First-principles data

According to PBEsol, HfTaSi2C4 (P3m1, #156) has a volume of 12.6 Å³/atom.